Computed values

compound	symmetry	method	result
FeCoRh4Ga2	P4/mmm	DFT (r2SCAN)	electrons per atom (filled shells, Ga 4s) 1.2; band centre from the Fermi level (filled shells, Ga 4s) -7.42 eV; electrons per atom (filled shells, Ga 4p) 2.3; band centre from the Fermi level (filled shells, Ga 4p) -4.03 eV
LiBa2TcN4 (lithium barium technetium nitride)	P2_1/m	DFT (r2SCAN)	electrons per atom (filled shells, Ba 5p) 5.9; band centre from the valence band top (filled shells, Ba 5p) -11.63 eV; electrons per atom (filled shells, Tc 4d) 4.8; band centre from the valence band top (filled shells, Tc 4d) -3.90 eV; electrons per atom (filled shells, N 2p) 4.3; band centre from the valence band top (filled shells, N 2p) -1.84 eV
MnFe6Ga	P-6m2	DFT (r2SCAN)	electrons per atom (filled shells, Mn 3d) 5.5; band centre from the Fermi level (filled shells, Mn 3d) -3.71 eV; electrons per atom (filled shells, Fe 3d) 6.8; band centre from the Fermi level (filled shells, Fe 3d) -2.46 eV; electrons per atom (filled shells, Ga 4s) 1.3; band centre from the Fermi level (filled shells, Ga 4s) -7.58 eV
Cs11Tl6Cl29 (cesium thallium chloride)	C2/m	r²SCAN+rVV10	electrons per atom (filled shells, Cs 5p) 6.0; band centre from the valence band top (filled shells, Cs 5p) -5.86 eV; electrons per atom (filled shells, Tl 6s) 1.0; band centre from the valence band top (filled shells, Tl 6s) -5.69 eV; electrons per atom (filled shells, Tl 6p) 1.4; electrons per atom (filled shells, Cl 3p) 5.5
Y-Ag-Ga compound Y5AgGa2	I4/mcm	DFT (r2SCAN)	electrons per atom (filled shells, Y 4d) 2.0; band centre from the Fermi level (filled shells, Y 4d) -1.46 eV; electrons per atom (filled shells, Ag 4d) 9.7; band centre from the Fermi level (filled shells, Ag 4d) -5.06 eV; electrons per atom (filled shells, Ga 4s) 1.1; band centre from the Fermi level (filled shells, Ga 4s) -6.39 eV
WC-type MoN	P-6m2	DFT (r2SCAN)	electrons per atom (filled shells, Mo 4d) 4.5; band centre from the Fermi level (filled shells, Mo 4d) -4.49 eV; electrons per atom (filled shells, N 2p) 4.0; band centre from the Fermi level (filled shells, N 2p) -6.74 eV
Sc-Ni-Al compound ScNiAl4	Pmma	DFT (r2SCAN)	electrons per atom (filled shells, Sc 3d) 2.0; band centre from the Fermi level (filled shells, Sc 3d) -2.05 eV; electrons per atom (filled shells, Ni 3d) 8.9; band centre from the Fermi level (filled shells, Ni 3d) -3.05 eV; electrons per atom (filled shells, Al 3p) 2.3; band centre from the Fermi level (filled shells, Al 3p) -4.11 eV
Fr2PoBr4Cl2	I4/mmm	r²SCAN+rVV10	electrons per atom (filled shells, Po 6p) 2.6; electrons per atom (filled shells, Br 4p) 5.5; band centre from the valence band top (filled shells, Br 4p) -1.20 eV; electrons per atom (filled shells, Cl 3p) 5.5; band centre from the valence band top (filled shells, Cl 3p) -1.70 eV
Ba8Bi4H2O	I4/mmm	r²SCAN+rVV10	electrons per atom (filled shells, Ba 5p) 6.0; band centre from the valence band top (filled shells, Ba 5p) -13.66 eV; electrons per atom (filled shells, Bi 6s) 1.8; band centre from the valence band top (filled shells, Bi 6s) -9.54 eV; electrons per atom (filled shells, Bi 6p) 4.8; band centre from the valence band top (filled shells, Bi 6p) -1.03 eV
Ba-Mg-Au-Ga compound BaMgAu2Ga	I-4m2	DFT (r2SCAN)	electrons per atom (filled shells, Ba 5p) 6.0; band centre from the Fermi level (filled shells, Ba 5p) -13.78 eV; electrons per atom (filled shells, Au 5d) 9.7; band centre from the Fermi level (filled shells, Au 5d) -4.94 eV; electrons per atom (filled shells, Ga 4s) 1.6; band centre from the Fermi level (filled shells, Ga 4s) -6.07 eV
Nb2VGe6 (niobium vanadium germanide)	C222	DFT (r2SCAN)	electrons per atom (filled shells, Nb 4d) 4.5; band centre from the Fermi level (filled shells, Nb 4d) -2.66 eV; electrons per atom (filled shells, V 3d) 4.0; band centre from the Fermi level (filled shells, V 3d) -1.73 eV; electrons per atom (filled shells, Ge 4s) 1.3; band centre from the Fermi level (filled shells, Ge 4s) -8.82 eV
AlNb4Te4Se4	F-43m	r²SCAN+rVV10	electrons per atom (filled shells, Al 3p) 1.9; electrons per atom (filled shells, Nb 4d) 4.1; band centre from the valence band top (filled shells, Nb 4d) -2.36 eV; electrons per atom (filled shells, Te 5s) 1.7; band centre from the valence band top (filled shells, Te 5s) -11.21 eV; electrons per atom (filled shells, Te 5p) 4.4
Na3YPa2Te6 (sodium yttrium protactinium telluride)	C2/m	r²SCAN+rVV10	electrons per atom (filled shells, Te 5p) 4.6; band centre from the Fermi level (filled shells, Te 5p) -3.33 eV
C14H8ClCrHgNO3	P21	r²SCAN+rVV10	electrons per atom (filled shells, Hg 5d) 9.8; band centre from the valence band top (filled shells, Hg 5d) -6.18 eV; electrons per atom (filled shells, C 2p) 2.7; band centre from the valence band top (filled shells, C 2p) -5.49 eV; electrons per atom (filled shells, O 2p) 4.5; band centre from the valence band top (filled shells, O 2p) -5.99 eV
SrCaRh2Si2 (strontium calcium rhodium silicide)	P4mm	DFT (r2SCAN)	electrons per atom (filled shells, Rh 4d) 8.5; band centre from the Fermi level (filled shells, Rh 4d) -3.33 eV; electrons per atom (filled shells, Si 3p) 3.1; band centre from the Fermi level (filled shells, Si 3p) -3.19 eV
Sc2HfAuN (scandium hafnium gold nitride)	P4/mmm	DFT (r2SCAN)	electrons per atom (filled shells, N 2p) 4.2; band centre from the Fermi level (filled shells, N 2p) -4.62 eV
Ca-Mg-Pd compound CaMg3Pd	Cmmm	DFT (r2SCAN)	electrons per atom (filled shells, Pd 4d) 9.7; band centre from the Fermi level (filled shells, Pd 4d) -3.22 eV
Y2SeF4	R-3m	DFT (r2SCAN)	electrons per atom (filled shells, Y 4d) 1.2; band centre from the valence band top (filled shells, Y 4d) -4.79 eV; electrons per atom (filled shells, Se 4p) 4.8; band centre from the valence band top (filled shells, Se 4p) -1.38 eV; electrons per atom (filled shells, F 2p) 5.6; band centre from the valence band top (filled shells, F 2p) -5.54 eV
RbTlThCl6	P-31c	r²SCAN+rVV10	electrons per atom (filled shells, Th 5f) 0.6; band centre from the valence band top (filled shells, Th 5f) -1.31 eV; electrons per atom (filled shells, Cl 3p) 5.5; band centre from the valence band top (filled shells, Cl 3p) -1.57 eV
Sc2CoAuGa4	Amm2	DFT (r2SCAN)	electrons per atom (filled shells, Ga 4s) 1.1; band centre from the Fermi level (filled shells, Ga 4s) -6.85 eV; electrons per atom (filled shells, Ga 4p) 2.4; band centre from the Fermi level (filled shells, Ga 4p) -3.35 eV
Sc4GaPSe2	P2/m	DFT (r2SCAN)	electrons per atom (filled shells, Sc 3d) 1.8; band centre from the Fermi level (filled shells, Sc 3d) -2.60 eV; electrons per atom (filled shells, Ga 4s) 1.3; band centre from the Fermi level (filled shells, Ga 4s) -6.18 eV; electrons per atom (filled shells, Ga 4p) 2.6; band centre from the Fermi level (filled shells, Ga 4p) -1.39 eV
Ti2Ni2Ir2GaAl	P-4m2	DFT (r2SCAN)	electrons per atom (filled shells, Ti 3d) 2.9; band centre from the Fermi level (filled shells, Ti 3d) -2.82 eV; electrons per atom (filled shells, Ni 3d) 8.8; band centre from the Fermi level (filled shells, Ni 3d) -2.37 eV; electrons per atom (filled shells, Ir 5d) 8.0; band centre from the Fermi level (filled shells, Ir 5d) -3.64 eV
VPt6Sb (vanadium platinum antimonide)	P4/mmm	DFT (r2SCAN)	electrons per atom (filled shells, V 3d) 3.7; band centre from the Fermi level (filled shells, V 3d) -2.26 eV; electrons per atom (filled shells, Pt 5d) 9.0; band centre from the Fermi level (filled shells, Pt 5d) -3.73 eV; electrons per atom (filled shells, Sb 5s) 1.7; band centre from the Fermi level (filled shells, Sb 5s) -10.51 eV
Ag-Ga-Sn compound Ag2Ga3Sn	Cmcm	DFT (r2SCAN)	electrons per atom (filled shells, Ag 4d) 9.7; band centre from the Fermi level (filled shells, Ag 4d) -5.48 eV; electrons per atom (filled shells, Ga 4s) 1.3; band centre from the Fermi level (filled shells, Ga 4s) -5.86 eV; electrons per atom (filled shells, Ga 4p) 2.1; band centre from the Fermi level (filled shells, Ga 4p) -3.84 eV